Calculated properties

Compound	System	Method	Remark	ΔE_ads of the co-adsorbed reactant pair (negative if favorable) [eV]	net energy change from separated reactants to separated products at the best site located [eV]
amorphous SiO2 with a surface concentration of 1.4 free –OH sites/nm²	etch step (*O)3Si(OH) + HF(g) + HF(g) → (*O)2SiF(OH) + *OH + HF(g) (HF breaking the Si-O back bond, with a second HF as the proton's relay), Si site with initial Si-O bond lengths of 1.62, 1.64, 1.64 and 1.66 Å, cleavage of the 1.66 Å bond, 1.45 nm² surface cell	r2SCAN+rVV10	not checked against measurements; one patch of a glass that a learned potential made; one site of one small amorphous model; the surface is metastable, as it has a lower form	-1.38	-2.32